Calculated properties

At the PET-OMat-S (machine-learned potential) level, Ni3S (Cmcm, #63) ((001)-plane biaxial strain: +3%) shows a frequency of the lowest Γ-point optical mode (negative values denote imaginary frequencies) of 81.46 cm^-1.
At the PBEsol level, MgSc2Sn (P4/mmm, #123) shows a frequency of the lowest Γ-point optical mode (negative values denote imaginary frequencies) of 141.8 cm^-1, an ab-plane electron-phonon resistivity at 300 K of 23.36 uOhm cm, a c-axis resistivity due to electron-phonon scattering at 300 K of 33.75 uOhm cm, a λ of 0.213 and an electron mean free path at 300 K of 5.904 nm.